Calculated properties

Task: estimate the result of a mean-field microkinetic model on RPBE//rev-vdW-DF2 (worse than guessing on published processes) for the thermal ALD cycle NbI5 → purge → SiH3CH3 → purge for NbSi2 on the Si-terminated (10-12) surface of NbSi2 (doses: 10 Pa for 2 s then 100 Pa for 10 s, with 5 s purges) (remark: this model missed its lab check; some by-products' volatility is assumed; saturation is unsure, as dense layers rebuild the surface; no growth of NbSi2, with solid C favoured; that may be false, as this functional puts deposition too far uphill).
Answer: net Nb GPC at 200 °C -0.016 atoms/nm² and net Si GPC at 200 °C -0.033 atoms/nm²